## bare Co(0001) surface, surface Co atom (bonded to 9 Co, and to C of the adsorbate; level with the adsorbate-free surface's top heavy atom; one of 3 alike) beside the adsorbed product of the step AlMe3 → AlMe2* + Me*, θ = 1.19 nm⁻²
r²SCAN ΔSCF on r²SCAN+rVV10 geometries results
remark: its lab check passed, but had no case like this; its calibration, in a metal, may not carry over; the product may have lower forms; about the mean of a spin-split line
E_B(Co 2p3/2) (E_F = 0, calibrated to one experimental line): 778.34 eV

## gaseous Ga(NH2)2, name: diamidogallium
binary-encounter-Bethe (BEB) theory on G0W0 levels//ωB97X-D3(BJ) results
remark: this method missed its lab check
peak total electron-impact ionisation cross-section: 9.05 Å²

## hexagonal La2O3(0001) hydroxylated to 10.0 OH groups/nm², C atom (in C4H13HfN2O; bonded to 3 H and N; one of 4 alike) of the adsorbed product of the step O-Hf(NMe2)3* + H2O → O-Hf(NMe2)2(OH)* + HNMe2 (earlier: Hf(NMe2)4 binds at O-H and loses NMe2 as HNMe2), θ = 0.83 nm⁻²
r²SCAN ΔSCF on r²SCAN+rVV10 geometries results
remark: not checked against measurements; one of several forms of this termination; the surface is metastable, as it has a lower form; the product may have lower forms; a little less sure, as it converged slowly
carbon 1s core-electron binding-energy shift relative to C bonded to 3 H and N in gaseous Hf(NMe2)4, averaged over 8 such atoms: -1.95 eV
final-state (screening) contribution to the C 1s core-level shift relative to C bonded to 3 H and N in gaseous Hf(NMe2)4, a mean over 8 such atoms: -0.92 eV

## O dangling bond with two Hf back bonds close to the interface of amorphous HfO2 on monolayer MoS2, 1.5 Å deep in a-HfO2, measured from interface 2
HISS results
remark: one site in one model; shallow levels aren't counted
ground-state charge for an electron chemical potential at the VBM of monolayer MoS2: 1 e
energetically most favourable defect charge with the Fermi level at the CB edge of a single MoS2 layer: -1 e

## Cu (Fm-3m), step along [1-10] on the (110) surface, unreconstructed, one layer high
RPBE on rescaled PBEsol geometries results
remark: the same calculation in r2SCAN+rVV10 missed its lab check; not converged with the slab's thickness or the k-mesh
step formation energy β per unit length extrapolated to infinite terrace width from 5.4–16.1 Å wide terraces: -1.1 meV/Å

## In adatom on a freestanding 1T-phase HfSe2 monolayer
r²SCAN+rVV10 results
remark: depends on the cell's size; not checked against measurements
binding energy of the free neutral atom to the sheet (positive if bound): 2.21 eV

## alpha-GaN, germanium–fluorine complex (Ge_Ga–F_i), defect charge 0, Cs point symmetry
RPBE at r²SCAN's lattice results
remark: further local modes may be missing
F–Ge bond length at the defect: 1.968 Å

## wurtzite AlN, chromium substitutional on aluminum (Cr_Al), charge 0, spin 3/2, about Cs symmetry, nucleus: Al with 4 N at 1.88 to 1.89 Å, 3.05 Å from the atom with the most spin
r²SCAN on HSE06 geometries results
²⁷Al nuclear quadrupole coupling constant (NQCC): 2.11 MHz
net spin within the atom's Voronoi cell: 0.004 electrons